DFT-PBEsol run on GaAl3P3Sb (Pmm2, no. 25), in the unit cell of GaAl3P3As (remark: doubtful) finished: static dielectric constant = 11.7